Calculated properties

TiZrSi$_2$O$_8$ (space group P1, triclinic)
functional: PBEsol
mean Zr–neighbor distance (4 nearest neighbors): 1.952 Å

Hf2ZrTi3H6 (space group Pm)
functional: PBE
mean Zr–neighbor distance (4 nearest neighbors): 2.023 Å
mean Hf–neighbor distance (4 nearest neighbors): 1.990 Å